Crystal	System	Method	Remark	Result
α-quartz silicon dioxide	S substitutional on O next to an Al substitutional on Si (S_O–Al_Si), charge 0, spin 1/2, about C1 symmetry, nucleus: S with 1 Si at 2.12 Å and 1 Al at 2.33 Å, part of the defect and with the most spin	PBEsol on HSE06 geometries	-	³³S nuclear quadrupole coupling constant -32.9 MHz; Voronoi atomic spin population ρ 0.742 electrons
cubic diamond (carbon)	S at a substitutional site next to Mg at a substitutional site (S_C–Mg_C), charge -1, spin 1/2, about Cs symmetry, nucleus: S with 3 C at 1.71 to 1.84 Å and 1 Mg at 2.12 Å, part of the defect and with the most spin	DD-PBE0 on HSE06 geometries	this charge is never the stable one; probably depends on the cell's size; the sign means little, as η is near 1	³³S nuclear quadrupole coupling constant -23.9 MHz
2H-aluminum nitride	S substitutional on N next to a S substitutional on N (S_N–S_N), charge -1, spin 1/2, about Cs symmetry, nucleus: S with 4 Al at 2.21 to 2.25 Å, part of the defect, 2.25 Å from the atom with the most spin	HSE06	-	³³S nuclear quadrupole coupling constant 3.02 MHz; quadrupolar asymmetry parameter η_Q 0.43; Voronoi atomic spin population ρ 0.000 electrons